DFT results

compound; symmetry; functional; result
BaCa2MnCl8; P2/m; r2SCAN+U+rVV10; "first-neighbor distance r(Mn–Cl) 2.53 Å; first-neighbor distance r(Ca–Cl) 2.72 Å; first-neighbor distance r(Ba–Cl) 3.00 Å"
BaHoAgSe2S; No. 63; r2SCAN+rVV10; "first-neighbor distance r(Ag–S) 2.53 Å; first-neighbor distance r(Ag–Se) 2.60 Å; first-neighbor distance r(Ho–S) 2.79 Å; first-neighbor distance r(Ba–S) 3.15 Å"
YZnAl; No. 12; r2SCAN; "first-neighbor distance r(Zn–Al) 2.58 Å; first-neighbor distance r(Y–Zn) 3.04 Å"
Sr6Cr2RuO12; P-1; r2SCAN+U; "first-neighbor distance r(Cr–O) 1.87 Å; first-neighbor distance r(Ru–O) 1.92 Å; first-neighbor distance r(Sr–O) 2.46 Å"